cassiterite (tin dioxide), N_O center, charge +1, spin 1, about Cs symmetry, nucleus: Sn with 6 O at 2.05 to 2.11 Å, 4.96 Å from the atom with the most spin, mean of 2 alike
functional: DD-PBE0 on HSE06 geometries
remark: this charge is never the stable one; the isotropic part lacks core polarization
isotropic ¹¹⁹Sn hyperfine coupling a: 14.7 MHz
axial ¹¹⁹Sn hyperfine coupling b (A∥ = a + 2b): -0.83 MHz

clean W(110) surface, MoCl5 adsorbed on a full inhibitor layer of trimethoxy(propyl)silane (bound by Si(nPr)(OMe)3 → SiC5H13O2* + CH2O* + ½ H2; 2.0 per nm²), 1.48 nm² cell
functional: transition-state theory on optB88-vdW//r²SCAN+rVV10
remark: not checked against measurements; the reference layer relaxed to a lower form; with estimated vibrations
Arrhenius activation energy of molecular desorption (400 °C): 2.41 eV
log10 of the rate constant of molecular desorption in s⁻¹ (250 °C): -4.6
log10 of the rate constant of molecular desorption in s⁻¹ (400 °C): 0.6
log10 of the rate constant of molecular desorption in s⁻¹ (550 °C): 3.9

α-cristobalite SiO2(101) surface with 4.9 single silanol groups per nm², band of the antisymmetric Hf-O stretch of O bonded to two Hf (mixed with the motion of the slab's own bonds; one mode per cell) at the reacting site after the step Hf-O-H* + HfCl4 → Hf-O-HfCl3* + HCl (earlier: HfCl4 binds at O-H and loses Cl as HCl, then H2O replaces the grafted group's Cl with OH, releasing HCl (three times)), 1.6 nm² cell
functional: rev-vdW-DF2
remark: such values missed their lab check in r2SCAN+rVV10; the product may have lower forms; less sure, as it couples to atoms that were held
harmonic wavenumber: 673 cm-1

Cl in place of one Si atom 5.4 Å below the Si-terminated C49-TiSi2(021) surface, axes a < c < b
functional: r²SCAN+rVV10 on rescaled rev-vdW-DF2 geometries
remark: the same calculation in rev-vdW-DF2 missed its lab check on pure metals; the real surface would probably be partly covered by its own adatoms
substitution energy (Cl taken from gaseous HCl minus ½ H2, Si returned to solid Si): 2.83 eV

uncovered (010) face of NiSi in the Pnma axis convention where b is the smallest lattice constant, etch step HCl(g) → Cl (on 2 Ni) + H (on 1 Si) (HCl breaking its H-Cl bond), 1.13 nm² cell
functional: RPBE//r²SCAN+rVV10
remark: not checked against measurements; the surface is metastable, as it has a lower form
activation barrier (from the adsorbed state): 0.01 eV
transition-state energy (relative to the separated reactants): 0.10 eV
reverse barrier: 1.00 eV
overall barrier (largest rise from any state to a later one): 0.10 eV

MoO2Cl2 adsorbate on monoclinic HfO2(001) bearing 7.6 bridging F per nm² from fluorination, coverage 0.95 per nm², intact
functional: r²SCAN+rVV10
remark: not checked against measurements; partly dissociated, with a bond stretched by over 18%; one of several forms of this termination; the surface is metastable, as it has a lower form
adsorption energy (negative if bound): -2.22 eV

silicon at the Σ17 (530) symmetric grain boundary with tilt axis [001] in body-centred cubic molybdenum, substituting for Mo, 1.15 solute atoms per nm²
functional: LAK + Landauer transport
remark: the same calculation in r2SCAN missed its lab check on pure metals' clean boundaries; the solute changed the boundary's structure; may not be converged
specific resistance added to the clean boundary's: -0.012 fΩ m²
specific resistance: 0.925 fΩ m²
mean electron reflection probability: 51.6 %
Landauer conductance per area: 0.5585 ×10¹⁵ S/m²

Pca2₁ HfO2 with 6.25% Cd on cation sites, compensated by vacancies on 3.12% of O sites, stress-free, one quasi-random Hf30Cd2O62 cell, single domain, axis 1 the long one and 3 along the polarization as counted from fluorite
functional: DFT-PBEsol
remark: not checked against measurements
elastic constant C11: 357 GPa
elastic constant C22: 358 GPa
elastic constant C33: 364 GPa
elastic constant C23: 126 GPa
elastic constant C13: 119 GPa
elastic constant C12: 143 GPa

amorphous phase of In-Ga-Zn-O with 3:1:2 cation stoichiometry, In atom (bonded to 4 O; 3.97 Å from the defect) at interstitial H (charge -1; as H on metal; nearest metals Zn at 1.8 Å, In at 1.8 Å, Ga at 2.3 Å, Zn at 2.6 Å and In at 3.5 Å)
functional: DFT-r2SCAN
remark: such values missed their lab check, which had only other elements; a learned potential made the glass; usually not the lowest form at this charge
quadrupole coupling C_Q of ¹¹⁵In: -358 MHz
field-gradient asymmetry η: 0.42

B/La co-substituted wurtzite AlN with cation-site fractions of 12.5% B and 12.5% La, stress-free, one quasi-random Al36B6La6N48 cell
functional: DFT (LDA)
static permittivity perpendicular to c (at fixed strain): 13.17
static permittivity along c (at fixed strain): 14.40

amorphous InGaZnO4 quenched at 3 K/ps, O atom (of a hydroxyl; neighbours Zn at 1.96 Å (which has 4 O), In at 2.17 Å (6 O); H at 0.983 Å; 0.98 Å from the defect) at interstitial H (charge +1; as a hydroxyl; nearest metals Zn at 2.3 Å, Ga at 2.4 Å, In at 2.5 Å, In at 2.8 Å and Zn at 3.0 Å), 1 eV broadening, energy scale calibrated to ZnO's measured peak
functional: LAK with a full core hole on r²SCAN geometries
remark: not checked against measurements; a learned potential made the glass; includes a lasting rearrangement of the glass
peak cross-section of the O K-edge absorption (1st of 2 peaks): 1.07 Mb
peak cross-section of the O K-edge absorption (2nd of 2 peaks): 1.58 Mb

amorphous Ga-Zn oxide (Ga:Zn = 1:2), O atom (bonded to 2 Ga and 1 Zn; 3.35 Å from the defect) at interstitial H (charge -1; as H on metal; nearest metals Zn at 1.7 Å, Zn at 1.7 Å, Zn at 2.6 Å, Ga at 2.6 Å and Zn at 3.4 Å)
functional: DFT-r2SCAN
remark: such values missed their lab check; a learned potential made the glass; usually not the lowest form at this charge
quadrupole coupling C_Q of ¹⁷O: 5.71 MHz
field-gradient asymmetry η: 0.56

amorphous oxide of In and Ga in the atomic ratio 1:2, O atom (bonded to 2 In and 1 Ga; 3.49 Å from the defect) at an O vacancy holding one H (charge +1; as H on metal; the missing O was bonded to 1 In and 2 Ga; nearest metals Ga at 1.9 Å, Ga at 2.0 Å, In at 2.3 Å, In at 3.3 Å and Ga at 3.5 Å)
functional: LAK on r²SCAN geometries
remark: such values missed their lab check; a learned potential made the glass
quadrupole coupling C_Q of ¹⁷O: 5.26 MHz

the gas-phase reaction Be(NEt2)2 → BeH(NEt2) + EtN=CHMe
functional: transition-state theory on PBE0-D3(BJ)
remark: not checked against measurements; the saddle lies below the separated products
log10 of the high-pressure rate constant in s⁻¹ (200 °C): -5.2
log10 of the high-pressure rate constant in s⁻¹ (300 °C): -2.0
log10 of the high-pressure rate constant in s⁻¹ (400 °C): 0.2

clean Ru(0001) surface, (cyclopentadienyl)trimethoxohafnium adsorbed on a full inhibitor layer of aniline (bound by aniline → C6H6N* + ½ H2; 1.9 per nm²), less one molecule per cell,, 1.57 nm² cell, gas at 10 Pa
functional: transition-state theory on rev-vdW-DF2//r²SCAN+rVV10
remark: not checked against measurements; with estimated vibrations
log10 of the equilibrium fractional coverage by the intact molecule, ignoring reactions (250 °C): -5.0

gas-phase dissociative electron attachment e⁻ + SiMe3(iPr) → SiMe2(iPr)⁻ + CH3
functional: PBE0-D3(BJ)//ωB97X-D3(BJ)
remark: not checked against measurements
thermochemical threshold energy at 0 K: 2.95 eV

gas-phase dissociative ionization e⁻ + MoEt → Mo + C2H5⁺ + 2 e⁻
functional: ωB97M-V//ωB97X-D3(BJ)
remark: not checked against measurements
thermochemical threshold energy at 0 K: 9.82 eV

2H-aluminum nitride, Sr_Al center
functional: DD-RSH-CAM
distance from the Sr atom to its nearest neighbour, N (charge +2): 2.26 Å
displacement of the Sr atom from the lattice site (charge +2): 0.12 Å
distance from the Sr atom to its nearest neighbour, N (charge +1): 2.29 Å
displacement of the Sr atom from the lattice site (charge +1): 0.16 Å
distance from the Sr atom to its nearest neighbour, N (charge 0): 2.27 Å
displacement of the Sr atom from the lattice site (charge 0): 0.15 Å

loss of one H atom from adsorbed CH3C(C)CH2 to the surface, forming CH3C(C)CH* and H*, on Al-terminated RuAl(100)
functional: RPBE//rev-vdW-DF2
activation barrier from the adsorbed reactant: 1.38 eV

AlCl3* + ScCl3* → AlCl4* + ScCl2* on Al3Sc(111) (Al/Sc termination)
functional: harmonic transition-state theory on RPBE//rev-vdW-DF2
remark: only an estimate, as no saddle converged; further bonds break past the saddle
log10 of the forward rate constant in s⁻¹ (200 °C, per site at unit coverages): 0.7
log10 of the forward rate constant in s⁻¹ (300 °C, per site at unit coverages): 2.9
log10 of the forward rate constant in s⁻¹ (400 °C, per site at unit coverages): 4.5

gas-phase reaction [GaH2Et]2 → 2 GaH2Et
functional: CCSD(T)//PBE0-D3(BJ)
remark: not checked against measurements
dissociation enthalpy at 298 K: 109.9 kJ/mol

hydroxylated m-ZrO2(-111) surface (4.5 bridging OH/nm²), reaction O-H* + HfCp(NMe2)3 → O-Hf(C5H5)(NMe2)2* + HNMe2 (HfCp(NMe2)3 = (cyclopentadienyl)tris(dimethylamido)hafnium), 1.33 nm² cell
functional: HSE06-D3(BJ)//r²SCAN+rVV10
remark: r2SCAN+rVV10 missed its lab check on barriers; a lower, reacted state exists; includes a rearrangement of the surface
activation barrier (from the adsorbed state): 0.09 eV

lone V atom on free-standing graphene with a 4-vacancy cluster comprising one C site and its three adjacent sites, where it lands
functional: r²SCAN+rVV10
remark: this method missed its lab check
distance from the sheet's mid-plane: 0.15 Å

an isolated pair of neutral Sr and Pt atoms, lowest electronic state found, relative to the separate atoms
functional: scalar-relativistic r²SCAN
remark: not checked against measurements
interaction energy (0.8 Å apart): 640.1 eV
interaction energy (0.9 Å apart): 387.8 eV
interaction energy (1 Å apart): 237.1 eV